Compound; Symmetry; Case; Method; Remark; Result
interstitial H atom in the vicinity of the a-HfO2/a-SiO2 interface; -; amorphous HfO2 layer, 4.0 Å away from interface 1, bonded to 1 oxygen when the charge is +2 and to 3 hafnium when it is -1; HSE06 hybrid DFT; one site in one model; "net spin moment, q = +1 0.00 μB; shortest bond length of the H atom, to O, charge state +1 0.967 Å; IAO charge of the H atom, charge state +1 0.38 e"
CoSi2; Fm-3m; brittle cleavage along a (111) sheet of Se solutes occupying Si lattice sites, fluorite-type structure, 2.05 Se per nm² (1 per 4 primitive surface cells), charge-neutral cell, cleaved between atomic planes 1.53 Å apart, Si-terminated on both sides; r2SCAN meta-GGA; not checked against measurements; "change in rigid work of separation per Se atom relative to the pure crystal -2.17 eV; peak tensile stress in unrelaxed cleavage 25.4 GPa; relative shift of the maximum traction from the pure-crystal value -17.5 %"
amorphous indium gallium zinc oxide with an atomic ratio of In:Ga:Zn = 5:1:3; -; "O atom (bonded to 2 In and 1 Ga; 3.36 Å from the defect) at an O vacancy (charge 0; the missing O was bonded to 3 In and 1 Zn; nearest metals Zn at 1.7 Å, In at 2.0 Å, In at 2.2 Å, In at 2.8 Å and Zn at 3.0 Å)"; r2SCAN meta-GGA; "not checked against measurements; a learned potential made the glass; it may ionize in a larger cell; with the core hole its sign may differ"; "O 1s BE shift (initial state only) vs. mean O BE of the defect-free film -0.10 eV; initial-state O 1s core-level binding energy shift relative to the same atom in the defect-free structure -0.21 eV"
reaction AlH3(N(CH3)3)* → AlH3* + N(CH3)3* on Al-terminated Al3Ta(110) precovered with 15.1 F per nm²; -; 1.4 nm² surface supercell; harmonic transition-state theory on RPBE//rev-vdW-DF2; "the layer has a lower arrangement that the search missed; the surface itself rearranges; counts from the reactant's rearranged layer; the top may be too high, as its layer is in a higher form than the reactant's; the search may have missed a lower arrangement of the layer; may include a further rebuilding of the surface; any barrier to entering the layer is left out; only an estimate, as no saddle converged; may be too fast, as any rise to the separated fragments isn't counted"; log10 γ (reaction probability per gas-phase collision with the surface, no blocking by the layer, 300 °C) -6.3
AlI3* → AlI2* + I* on Al3Ti(110), Al-terminated, 3.6 N(CH3)2 nm⁻² precoverage; -; 1.4 nm² surface supercell; harmonic transition-state theory on r²SCAN+rVV10//rev-vdW-DF2; "the same calculation in rev-vdW-DF2 missed its lab check on clean surfaces' barriers; the barrier may be too high, as the path starts above the reactants' lowest state; the saddle has no imaginary mode on a rigid slab; the layer rearranges into a higher form than its reference, and a lower one may exist; may be too fast, as any rise to the separated fragments isn't counted"; log10 γ (reaction probability per gas-phase collision with the surface, no blocking by the layer, 300 °C) -2.1
corundum (Al2O3); -; N in an interstitial position (N(i)), overall spin moment 1 μB when the defect charge is 0, 0 μB when it is -1, metastable arrangement when it is -1; r2SCAN meta-GGA; such barriers missed their lab check, and real ones can be far lower; "E_b,n (classical, CC diagram, q = 0 before capture) 0.99 eV; Marcus electron-capture barrier, q = 0 0.95 eV; classical hole capture barrier at charge -1 from the configuration coordinate diagram 0.57 eV; Marcus-theory energy barrier to hole capture, initial charge -1 0.44 eV"
zinc-blende GaSb; -; H in an interstitial position (H(i)), in the q = -1 charge state; DFT (PBEsol); from a small supercell, whose images affect the defect strongly; "nearest-neighbor H–Ga distance 1.66 Å; H–Ga distance (2nd to 4th nearest Ga atoms) 2.68 Å; d_H–Sb (3 nearest Sb) 3.02 Å; hydrogen–antimony separation for the 4th to 6th closest neighbouring antimony atoms 3.18 Å"
amorphous Hf2Si2O5N2; -; reaction Hf-N + HCl → Hf-Cl + H-N of one molecule with one Hf-N bond, at one 2.41 Å bond picked as typical, with the attacked Hf bonded to 5 O and 3 N, and the leaving N to 2 Si and 2 Hf at angles of 90°, 97° and 129° to the bond; PBE0-D3(BJ) on r²SCAN+rVV10 geometries; "a learned potential made the glass; the molecule falls apart with no barrier; the attacked bond doesn't fully break"; calculated supercell band gap at Γ in the product state 5.07 eV
N2O* on Ru(0001) bearing 3.1 pre-adsorbed N,N′-dimethylacetamidinate (Me-amd) ligands per nm²; -; 1.59 nm² cell, Me-amd: N,N'-dimethylacetamidinate; optB88-vdW//rev-vdW-DF2; the same calculation in rev-vdW-DF2 missed its lab check on clean surfaces; ΔE_ads (negative for stable adsorption) -1.21 eV
hydrogenated amorphous silicon, with 10% H (modelled as H12Si108); -; reaction Si-Si + HCl → Si-Cl + H-Si of one molecule with one Si-Si bond, at the bond with the lowest transition state found; PBE0-D3(BJ) on r²SCAN+rVV10 geometries; "barely checked against measurements; a learned potential made the glass; probably about 0.2 eV too low, to judge by coupled cluster on molecules; the molecule may have easier ways to react; the attacked bond doesn't fully break"; transition-state energy above the molecule's lowest state beside the bond 0.18 eV
the aqueous cleavage of the Zr-O bond of Zr(OH)3-OZr(OH)3 (a cluster model of ZrO2) by NH2OH (by its O); -; 3 further explicit waters, etchant at 1 mol/L, a path on which the metal first binds the new group; ωB97M-V/C-PCM//B3LYP-D4; "this method missed its lab check; the metal has fewer neighbors than in many solids, so may react far more easily than its film; the metal may hold too few waters; ωB97M-V's barriers on metals are below measured ones; forms with a further bridge, which can be much lower, were left out"; "Gibbs energy of activation at 25 °C taken as the largest increase from the reactants or any preceding minimum 65.1 kJ mol⁻¹; log10 of the Eyring rate constant per bond (s⁻¹) at 25 °C and 1 M etchant 1.4"
Pt2Si; I4/mmm; isolated [001] wire in vacuum, 0.45 nm in diameter,, 6 atoms per unit cell, composition Pt4Si2; PBEsol on rescaled r²SCAN geometries; partly reconstructed from the ideal cut; smeared DOS at E_F (Fermi level inside the gap) 0.299 states/(eV atom)
GaAs(110) surface without adsorbates; -; "reaction PH3(g) → PH2* + H* (dissociative adsorption; PH2 goes to the Al atom and H to the As atom) at two bonded surface atoms (bare Al and bare As), surface cell area 1.35 nm²"; transition-state theory on rev-vdW-DF2//r²SCAN+rVV10; r2SCAN+rVV10 missed its lab check on barriers; "log10(rate/s⁻¹) per free site from the gas at 1 Torr, 400 °C -1.2; log10(rate/s⁻¹) per free site from the gas at 1 Torr, 550 °C -0.5; log10(rate/s⁻¹) per free site from the gas at 1 Torr, 700 °C 0.1; common logarithm of the rate constant in s⁻¹ for the adsorbed reactant to cross the barrier at 400 °C 3.4; common logarithm of the rate constant in s⁻¹ for the adsorbed reactant to cross the barrier at 550 °C 5.0; common logarithm of the rate constant in s⁻¹ for the adsorbed reactant to cross the barrier at 700 °C 6.2"
HfZrO4; Pc; substitutional Ti impurity at the Hf site (TiHf), spin magnetic moments of 0 and 1 μB in charge states 0 and -1, respectively; DD-r²SCAN; such barriers missed their lab check, and real ones can be far lower; Marcus electron-capture barrier, q = 0 0.33 eV
amorphous indium gallium zinc oxide with an atomic ratio of In:Ga:Zn = 3:1:2; -; "O atom (bonded to 4 In; 2.94 Å from the defect) at an O vacancy (charge 0; the missing O was bonded to 3 In and 1 Ga; nearest metals In at 1.5 Å, Ga at 1.8 Å, In at 2.3 Å, In at 2.4 Å and Zn at 3.0 Å)"; r2SCAN meta-GGA; "not checked against measurements; a learned potential made the glass; it may ionize in a larger cell; with the core hole its sign may differ"; "O 1s BE shift (initial state only) vs. mean O BE of the defect-free film 0.11 eV; initial-state O 1s core-level binding energy shift relative to the same atom in the defect-free structure 0.15 eV"
pristine monoclinic HfO2(-111); -; C atom (bonded to 3 H and Al) of intact adsorbed AlMe2(OiPr), at a coverage of 0.76/nm²; PBEsol ΔSCF on r²SCAN+rVV10 geometries; its lab check passed, but had no case like this; C 1s BE (vs. E_vac of the adsorbate-free surface, one-point calibration to experiment) 288.59 eV
Ge(100)-(2×1) with one OH and one H coadsorbed on each dimer in a non-alternating arrangement along the row; -; "surface Ge atom (bonded to H and 2 Ge, and to O of the adsorbate; 1.5 Å below the adsorbate-free surface's top heavy atom) beside reacted N2O (split into N2 (with no bond to the surface) and O (on Ge)), at a coverage of 0.78/nm²"; r²SCAN ΔSCF on r²SCAN+rVV10 geometries; "a 3p hole stands in for the 3d one; other products may be lower"; "Ge 3d5/2 BE (vs. E_vac of the adsorbate-free surface, one-point calibration to experiment) 34.53 eV; ΔE_B(Ge 3d5/2) relative to the substrate line 0.69 eV; Ge 3d5/2 CLS in the initial-state approximation, relative to the substrate peak 0.22 eV; final-state (screening) contribution to the Ge 3d5/2 binding energy shift from the substrate line 0.47 eV"
MgO; Fm-3m; Ga on Mg's site next to Na on Mg's site, charge 0; r2SCAN meta-GGA; such values missed their lab check, which had only other elements; "initial-state E_B(defective) − E_B(pristine) for Mg 2p, averaged over 3 atoms 3.9 Å from the defect center -0.10 eV; initial-state Mg 2p BE shift vs. pristine bulk (one atom, 4.4 Å from defect center) -0.08 eV"
4H-SiC; P63mc; Si on C's site next to Ti on Si's site, 4H polytype, charge +1, spin 1/2, on the quasi-cubic site of C and the quasi-cubic site of Si, about C3v symmetry, nucleus: Si with 4 C at 1.84 to 1.98 Å and 1 Ti at 2.57 Å, 4.62 Å from the atom with the most spin, mean of 3 alike; HSE06 hybrid DFT; the isotropic part lacks core polarization; "eigenvalue of A(²⁹Si) closest to zero 0.75 MHz; middle principal silicon-29 HFC value by magnitude 1.00 MHz; ²⁹Si principal hyperfine coupling constant of largest magnitude -9.07 MHz"
a bilayer of SnSSe (S-Sn-Se from the bottom) on ZrS2 in AbC BaC stacking; -; sites lettered from the bottom, anions in capitals, strained to a common lattice; rev-vdW-DF2; not checked against measurements; "dipole potential step (upper vacuum relative to lower vacuum) 277.2 mV; wavenumber of the rigid-layer shear mode 15.1 cm-1; rigid-layer LBM frequency 33.7 cm-1"
Pt; Fm-3m; diffusion of Pt-site Re via Pt vacancies, path: the lowest for long-range travel; RPBE; the same calculation in PBEsol missed its lab check; "pressure derivative of the migration barrier, dE_m/dP 4.9 Å³; rate of change of the diffusion barrier with equibiaxial tensile strain in the (111) plane, lowest value over orientations -96 meV/%; strain derivative of the migration barrier for biaxial strain in the (111) plane (tensile positive), maximum over orientations -8 meV/%; lowest (signed) strain coefficient of the migration energy among orientations, under uniaxial tension along [100] -109 meV/%; largest (most positive) strain coefficient of the migration energy among orientations, under uniaxial tension along [100] 37 meV/%"
dangling orbital on indium coordinated by two P and one O in the vicinity of the interface that Al2O3 forms with the In-terminated (001) surface of InP; -; 0.5 Å into the InP from interface 1, the upper cation-terminated (001) face of InP against Al2O3, total charge 0, reaction: In• + HCl → In-Cl + H; r²SCAN+rVV10; "one path at one site in one model; not checked against measurements"; ΔE_rxn (separated reactants → separated products) 0.31 eV
B4 ZnO; -; substitutional Co impurity at the Zn site (CoZn), neutral defect with 3 unpaired electrons, concentration 1 × 10²⁰ cm⁻³; HSE06 (partly with r²SCAN force constants) + T-matrix and Boltzmann transport; "the same calculation in r2SCAN missed its lab check; leaves out scattering by the defect's spin or reorientation; the change in the bonds probably reaches beyond the atoms calculated"; "average phonon-defect scattering rate at 1.5 THz due to the mass difference only 0.0083 ns⁻¹; average phonon-defect scattering rate at 2 THz due to the mass difference only 0.029 ns⁻¹; average phonon-defect scattering rate at 3 THz due to the mass difference only 0.38 ns⁻¹; average phonon-defect scattering rate at 4 THz due to the mass difference only 0.82 ns⁻¹"
amorphous In-Zn-O with In:Zn = 1:5; -; O atom (bonded to 2 In and 3 Zn at 2.05 to 2.44 Å), sample 5, generated by quenching, no defect introduced; LAK on r²SCAN geometries; "such values missed their lab check; a learned potential made the glass"; nuclear quadrupole coupling constant C_Q of ¹⁷O -1.26 MHz